Computed values

r2SCAN run on Ca2IrO4 (Pbca) finished: elastic constant (C44) = 59.8 GPa, elastic constant (C55) = 65.9 GPa, elastic constant (C66) = 91.5 GPa
r2SCAN+U run on Ruddlesden–Popper Sr3V2O7 (I4/mmm) finished: elastic constant (C11) = 258 GPa, elastic constant (C12) = 66.6 GPa, elastic constant (C13) = 92.8 GPa, elastic constant (C33) = 281 GPa, elastic constant (C44) = 58.4 GPa, elastic constant (C66) = 98.5 GPa
r2SCAN run on Fe2B7 (Pbam) finished: elastic constant (C44) = 204 GPa, elastic constant (C55) = 244 GPa, elastic constant (C66) = 248 GPa
r2SCAN run on RbAmO2(CO3) (P63/mmc) finished: elastic constant (C11) = 99.1 GPa, elastic constant (C12) = 56.6 GPa, elastic constant (C13) = 17.5 GPa, elastic constant (C33) = 25.3 GPa, elastic constant (C44) = 20.3 GPa
r2SCAN run on Ta4VSi3 (I4/mcm) finished: elastic constant (C11) = 417 GPa, elastic constant (C12) = 155 GPa, elastic constant (C13) = 120 GPa, elastic constant (C33) = 401 GPa, elastic constant (C44) = 102 GPa, elastic constant (C66) = 156 GPa
r2SCAN+rVV10 run on MgCl2·2H2O (C2/m) finished: elastic constant (C44) = 14.9 GPa, elastic constant (C55) = 15.5 GPa, elastic constant (C66) = 15.5 GPa, elastic constant (C15) = 7.2 GPa, elastic constant (C25) = 14.6 GPa, elastic constant (C35) = 6.7 GPa
r2SCAN+rVV10 run on TeSe3O (P1) finished: elastic constant (C45) = -0.4 GPa, elastic constant (C46) = -0.5 GPa, elastic constant (C56) = 4.3 GPa
r2SCAN run on C-type InP3O9 (Cc) finished: elastic constant (C11) = 114 GPa, elastic constant (C12) = 33.1 GPa, elastic constant (C13) = 20.4 GPa, elastic constant (C22) = 100 GPa, elastic constant (C23) = 32.9 GPa, elastic constant (C33) = 78.0 GPa
r2SCAN run on SrCu2GaF8 (P-1) finished: elastic constant (C24) = -6.9 GPa, elastic constant (C25) = -1.0 GPa, elastic constant (C26) = -16.3 GPa, elastic constant (C34) = 5.3 GPa, elastic constant (C35) = 10.6 GPa, elastic constant (C36) = -6.5 GPa
r2SCAN run on Pd2Zn3 (R-3m) finished: elastic constant (C11) = 244 GPa, elastic constant (C12) = 111 GPa, elastic constant (C13) = 84.7 GPa, elastic constant (C33) = 206 GPa, elastic constant (C44) = 38.2 GPa, elastic constant (C14) = -37.9 GPa
r2SCAN run on HfNiAl5 (P4/mmm) finished: elastic constant (C11) = 238 GPa, elastic constant (C12) = 40.1 GPa, elastic constant (C13) = 73.4 GPa, elastic constant (C33) = 227 GPa, elastic constant (C44) = 59.5 GPa, elastic constant (C66) = 74.9 GPa
r2SCAN run on Y3RuAg2 (P4/mmm) finished: elastic constant (C11) = 141 GPa, elastic constant (C12) = 54.1 GPa, elastic constant (C13) = 61.7 GPa, elastic constant (C33) = 117 GPa, elastic constant (C44) = 36.0 GPa, elastic constant (C66) = 31.6 GPa
r2SCAN+U run on Ni3Mo2O8(TeO3) (C2/m) finished: elastic constant (C46) = 3.0 GPa
r2SCAN+rVV10 run on BiInTeS2 (P21/m) finished: elastic constant (C11) = 62.4 GPa, elastic constant (C12) = 17.5 GPa, elastic constant (C13) = 16.5 GPa, elastic constant (C22) = 89.5 GPa, elastic constant (C23) = 19.1 GPa, elastic constant (C33) = 49.1 GPa
r2SCAN run on BaMgPtAg (R3m) finished: elastic constant (C11) = 89.7 GPa, elastic constant (C12) = 36.3 GPa, elastic constant (C13) = 28.5 GPa, elastic constant (C33) = 69.0 GPa, elastic constant (C44) = 19.7 GPa, elastic constant (C14) = -1.0 GPa
r2SCAN run on Gd2O2(CN2) (P-3m1) finished: elastic constant (C11) = 183 GPa, elastic constant (C12) = 88.3 GPa, elastic constant (C13) = 86.8 GPa, elastic constant (C33) = 228 GPa, elastic constant (C44) = 9.2 GPa, elastic constant (C14) = -3.0 GPa
r2SCAN run on CaCu2 (P6/mmm) finished: elastic constant (C11) = 110 GPa, elastic constant (C12) = 60.3 GPa, elastic constant (C13) = 41.3 GPa, elastic constant (C33) = 61.4 GPa, elastic constant (C44) = 30.1 GPa
r2SCAN run on RbLiHfS3 (Cmcm) finished: elastic constant (C11) = 105 GPa, elastic constant (C12) = 15.3 GPa, elastic constant (C13) = 19.5 GPa, elastic constant (C22) = 47.0 GPa, elastic constant (C23) = 16.0 GPa, elastic constant (C33) = 131 GPa
r2SCAN+U run on BiCoF6 (P-1) finished: elastic constant (C44) = 37.4 GPa, elastic constant (C55) = 33.7 GPa, elastic constant (C66) = 19.5 GPa, elastic constant (C14) = -15.6 GPa, elastic constant (C15) = 10.9 GPa, elastic constant (C16) = 1.6 GPa
r2SCAN run on Ru2ZnB (Cmcm) finished: elastic constant (C11) = 387 GPa, elastic constant (C12) = 172 GPa, elastic constant (C13) = 164 GPa, elastic constant (C22) = 312 GPa, elastic constant (C23) = 185 GPa, elastic constant (C33) = 444 GPa
r2SCAN run on VFePd2 (P4/mmm) finished: elastic constant (C11) = 234 GPa, elastic constant (C12) = 148 GPa, elastic constant (C13) = 127 GPa, elastic constant (C33) = 279 GPa, elastic constant (C44) = 118 GPa, elastic constant (C66) = 136 GPa
r2SCAN run on CrPd2Si3 (Pmc21) finished: elastic constant (C44) = 60.4 GPa, elastic constant (C55) = 112 GPa, elastic constant (C66) = 125 GPa
r2SCAN run on Ti2Ge (P-62m) finished: elastic constant (C11) = 259 GPa, elastic constant (C12) = 89.7 GPa, elastic constant (C13) = 97.9 GPa, elastic constant (C33) = 190 GPa, elastic constant (C44) = 93.5 GPa
r2SCAN run on Ca4PdN (C2/c) finished: elastic constant (C11) = 78.0 GPa, elastic constant (C12) = 20.7 GPa, elastic constant (C13) = 39.2 GPa, elastic constant (C22) = 63.3 GPa, elastic constant (C23) = 23.0 GPa, elastic constant (C33) = 74.1 GPa